Calculated properties

At the CCSD(T)//ωB97X-D3(BJ) level, the gas-phase dissociative ionization e⁻ + SiF3Br → SiF3⁺ + Br + 2 e⁻ (remark: not checked against measurements) shows a thermochemical threshold energy at 0 K of 13.32 eV. At the r²SCAN (VASP) level, Te_Si at the (111) CTB in Si (space group #227) (charge state 0, relative to its bulk site) (remark: not checked against measurements) shows a site energy (1.2 Å from the fault's middle, in hexagonal stacking) of 0.008 eV, a site energy (2.0 Å from the fault's middle, in cubic stacking) of -0.130 eV, a site energy (4.3 Å from the fault's middle, in cubic stacking) of 0.056 eV, a site energy (5.1 Å from the fault's middle, in cubic stacking) of 0.024 eV and a site energy (7.5 Å from the fault's middle, in cubic stacking) of 0.003 eV. According to ωB97M-V//ωB97X-D3(BJ), the gas-phase ion-pair formation e⁻ + TiCl2(NMe2) → TiCl(NMe2)⁺ + Cl⁻ + e⁻ (remark: not checked against measurements) has a thermochemical threshold energy at 0 K of 7.97 eV. At the r²SCAN+rVV10 level, the band of the wag of CH2 bonded to C and Si (mixed with the rock of CH3 bonded to C; one mode per cell) at the reacting site after the step N-H* + Si(nPr)Cl3 → N-Si(nPr)Cl2* + HCl on β-Si₃N₄(0001) (NH₂: 6.0 nm⁻², NH: 6.0 nm⁻²) (cell area 1.5 nm²) (remark: the product may have lower forms) shows a share of the named motion in the band of 65 %. At the r2SCAN meta-GGA level, Hf_Nb at the (112) CTB in Nb (space group #229) (translated along the interface relative to the ideal geometry) (remark: not checked against measurements) shows a segregation energy (on the site nearest the fault plane, negative if bound) of -0.121 eV. At the r²SCAN+rVV10 level, Mn adatom on free-standing DV-graphene (relaxed adsorption geometry) (remark: this method missed its lab check) shows a distance from the sheet's mid-plane of 0.60 Å. According to PBEsol on r²SCAN+rVV10 geometries, a free-standing (011) film of 8 cation layers cut from polar orthorhombic (Pca21) HfO2 (polar axis c, at +1.5% biaxial strain, bare) (remark: not checked against measurements; includes the effect of the field from its faces' net charge; it may have no barrier to the lower form; only metastable) has an excess energy per surface area (mean of both faces, relative to the equally strained crystal) of 1.695 J/m² and an energy relative to the bulk monoclinic (P21/c) phase without strain of 582.9 meV per cation. At the LAK + Boltzmann transport with a constant mean free path level, LaAg₂ (space group #74) (crystal structure from r²SCAN, cell edges a, b, c in order of increasing length) (remark: the same calculation in r2SCAN missed its lab check) shows an apparent carrier density from the size of the mean Hall coefficient at 295 K of 8.72 ×10²² cm⁻³ and a Hall mobility at 295 K per nm of mean free path of 0.472 cm²/(V s).